- elemental silicon-I, point defect Ag_{Si}, charge +1, spin 1, about Cs symmetry, nucleus: Si with 4 Si at 2.34 to 2.38 Å, 6.09 Å from the atom with the most spin: HSE06 (remark: the ground state is unsure; the isotropic part lacks core polarization) isotropic ²⁹Si hyperfine coupling a -3.26 MHz, axial ²⁹Si hyperfine coupling b (A∥ = a + 2b) -1.27 MHz
- 4H-carborundum, Al_{Si}-Si_{C} associate, 4H polytype, charge 0, spin 1/2, on the quasi-cubic site of C and the quasi-cubic site of Si, about C3v symmetry, nucleus: Si with 3 Si at 2.16 to 2.17 Å and 1 Al at 2.36 Å, part of the defect and with the most spin: HSE06 (remark: the isotropic part lacks core polarization) isotropic ²⁹Si hyperfine coupling a -135 MHz, axial ²⁹Si hyperfine coupling b (A∥ = a + 2b) -62.3 MHz